Computed values

Within r2SCAN+SOC, hole carriers in K2P3 [No. 69] (remark: The undoped crystal's own electrons and holes change the coefficient by 10 μV/K or more up to 10¹⁸ per cm³ at 900 K, and the second set's often at heavier doping and lower temperature too. Those values hang on the gap, and on giving electrons and holes the same relaxation time. r2SCAN usually makes a gap too narrow. HSE06 gives these bands a gap of 1.28 eV) is found to have a Seebeck coefficient at room temperature and a carrier concentration of 1e+18 cm⁻³ of 474 uV/K, a Seebeck coefficient at room temperature and a carrier concentration of 1e+19 cm⁻³ of 280 uV/K, a Seebeck coefficient at room temperature and a carrier concentration of 1e+20 cm⁻³ of 116 uV/K and a Seebeck coefficient at room temperature and a carrier concentration of 1e+21 cm⁻³ of 27 uV/K.